Crystal	Case	Functional	Local magnetic moment in the atomic spheres of the Mg at 44.31 fs [μB]	Local magnetic moment in the atomic spheres of the Mg at 53.59 fs [μB]	Local magnetic moment in the atomic spheres of the Mg at 66.15 fs [μB]	Local magnetic moment in the atomic spheres of the Mg at 80.01 fs [μB]	Local magnetic moment in the atomic spheres of the Mg at 92.56 fs [μB]
initially bare MgO(100), then modified (O replaced by 2 F: 11.4 per nm²)	recoil ejection of Mg from the surface, kick along the outward normal to the Mg atom, which has 5 Mg-F bonds to the surface and lies 0.45 Å below the highest atom, 1.41 nm² cell at 0 K, one trajectory after a recoil of 15.9 eV	r2SCAN molecular dynamics	0.22	0.23	0.17	0.17	0.16